Computed values

Hf3Ni2Au3 (P-62m) / r²SCAN / bulk modulus B 165 GPa
C34H22N6O14Zn4 (P-1) / r2SCAN+rVV10 / elastic constant C45 7.2 GPa / elastic constant C46 -4.0 GPa / elastic constant C56 -6.5 GPa
Co2MnSe4 (Fd-3m) / r²SCAN / net magnetization 0.00 Bohr magnetons per atom
MnNi2Pd9 (P4/mmm) / r²SCAN / volume per atom 14.3 Å3/atom
Ba2BiSnTe5 (Cmc2_1) / r2SCAN+rVV10 / DOS at E_F with SOC 0.27 per eV per atom
Zr3Ni2RhZn3 (P-62m) / r²SCAN / Drude plasma energy ħΩ_p 3.40 eV / root mean square (RMS) electron velocity on the Fermi surface 3.26 ×10⁵ m/s / λ × ρ_0 14.6 ×10⁻¹⁶ Ω m² / ħω_p,min 3.21 eV / highest plasma frequency ω_p in any direction 3.76 eV / resistivity–mean free path product along the best axis 12.3 ×10⁻¹⁶ Ω m²
TbPd2Si2 (I4/mmm) / r²SCAN / reflectivity (450 nm) 41 % / reflectivity (550 nm) 51 % / reflectivity (633 nm) 59 % / reflectivity (650 nm) 59 %
CsHSO4 (P2_1/m) / r²SCAN / linear pressure coefficient of E_g 232 meV/GPa / calculated volume deformation potential of the band gap a_V -4.32 eV / calculated change in the smallest direct energy gap per unit volumetric strain -4.32 eV / incompressibility K 18.6 GPa